First-principles data

Zr₇Cu₄S₁₆ (R3m, No. 160), small hole polaron by DFT (r2SCAN) (remark: no self-trapped carrier was found) => self-trapping energy 0.00 eV
Sr₆YRhB₆O₁₈ (R3̄, No. 148), small electron polaron by DFT (r2SCAN) => self-trapping energy 1.42 eV, level position below the CBM 2.87 eV, structural distortion energy ΔE_dist 1.45 eV
SbAs₃Se₆ (P2₁/m, No. 11), small hole polaron by r2SCAN+rVV10 (remark: no self-trapped carrier was found) => self-trapping energy 0.00 eV
Al₂MgS₄ (R3̄m, No. 166), small hole polaron by r2SCAN+rVV10 => self-trapping energy 0.14 eV
AlAg₂BS₄ (I4̄, No. 82), small electron polaron by DFT (r2SCAN) (remark: no self-trapped carrier was found) => self-trapping energy 0.00 eV
Sn₂Cd₂SbP₃ (C2, No. 5), small electron polaron by r2SCAN+rVV10 (remark: no self-trapped carrier was found) => self-trapping energy 0.00 eV
InAsS3 (Cmc21), self-trapped electron by r2SCAN+rVV10 (remark: no self-trapped carrier was found) => self-trapping energy 0.00 eV
Rh₂BaGe₄S₆ (Pbca, No. 61), small hole polaron by DFT (r2SCAN) (remark: no self-trapped carrier was found) => self-trapping energy 0.00 eV
scheelite-type CaSeO₄, small electron polaron by DFT (r2SCAN) => self-trapping energy 1.21 eV, level position below the CBM 3.43 eV, structural distortion energy ΔE_dist 2.22 eV, activation energy for hopping 0.81 eV
GaIn₂Cu₃Se₆ (C2, No. 5), small electron polaron by DFT (r2SCAN) (remark: no self-trapped carrier was found) => self-trapping energy 0.00 eV
Dion–Jacobson layered perovskite Ta₃Ba₂CsO₁₀, small electron polaron by DFT (r2SCAN) (remark: no self-trapped carrier was found) => self-trapping energy 0.00 eV
HgMg₃Te₄ (P4̄3m, No. 215), small hole polaron by r2SCAN+rVV10 (remark: no self-trapped carrier was found) => self-trapping energy 0.00 eV
ZnTbCsSe₃ (Cmcm, No. 63), small hole polaron by r2SCAN+rVV10 (remark: no self-trapped carrier was found) => self-trapping energy 0.00 eV
rock-salt PbSe, small electron polaron by r2SCAN+rVV10 (remark: no self-trapped carrier was found) => self-trapping energy 0.00 eV
C₁₄H₁₃N₅O₅ (P1̄, No. 2), small hole polaron by r2SCAN+rVV10 => self-trapping energy 0.55 eV, energy level above the valence band maximum 0.98 eV, structural distortion energy ΔE_dist 0.43 eV
AgYSe₂ (P2₁2₁2₁, No. 19), small electron polaron by DFT (r2SCAN) (remark: no self-trapped carrier was found) => self-trapping energy 0.00 eV
ZnCd₄Se₅ (R3m, No. 160), small hole polaron by r2SCAN+rVV10 (remark: no self-trapped carrier was found) => self-trapping energy 0.00 eV
SnZn₂SiN₄ (Pmn2₁, No. 31), small electron polaron by DFT (r2SCAN) (remark: no self-trapped carrier was found) => self-trapping energy 0.00 eV
C₁₈H₁₈Br₂N₂ (P2₁/c, No. 14), small electron polaron by r2SCAN+rVV10 => self-trapping energy 0.07 eV, level position below the CBM 0.27 eV, structural distortion energy ΔE_dist 0.20 eV
Al₂GaAs₃ (Cc, No. 9), small hole polaron by DFT (r2SCAN) (remark: no self-trapped carrier was found) => self-trapping energy 0.00 eV
C12H16CaK2N12O16 (C2/m), self-trapped hole by r2SCAN+rVV10 => self-trapping energy 0.64 eV, energy level above the valence band maximum 1.62 eV, structural distortion energy ΔE_dist 0.98 eV, activation energy for hopping 0.19 eV
trigonal K₂GeF₆, small electron polaron by DFT (r2SCAN) => self-trapping energy 1.57 eV, level position below the CBM 4.20 eV, structural distortion energy ΔE_dist 2.63 eV, activation energy for hopping 1.03 eV
Ag₂GeTeS₂ (Imm2, No. 44), small electron polaron by r2SCAN+rVV10 (remark: no self-trapped carrier was found) => self-trapping energy 0.00 eV
YAuS2 (R-3m), self-trapped electron by r2SCAN+rVV10 (remark: no self-trapped carrier was found) => self-trapping energy 0.00 eV